DFT results

Formula  System  Theory  Sc-H distance (center to ligand) [Å]  Sc-N distance (center to ligand) [Å]  Smallest H-Sc-N angle [degrees]  Largest H-Sc-N angle [degrees]  N-Sc-N angle [degrees]
gaseous ScH(NMe2)2⁻  doublet, anion of: bis(dimethylamido)hydridoscandium  ωB97X-D3(BJ)  1.919  2.035  112  113  109